DFT results

We ran r²SCAN on CrRe3Fe2Al2 in Fmmm and found that its transverse sound velocity v_t of the polycrystalline aggregate is 3.270 km s⁻¹ and its Debye characteristic temperature from elastic data is 462.7 K.
We ran BEEF-vdW on ordered Hf₀.₂₅Zr₀.₇₅IrAs in P4̄3m and found that its transverse sound velocity v_t of the polycrystalline aggregate is 2.298 km s⁻¹ and its Debye characteristic temperature from elastic data is 285.1 K.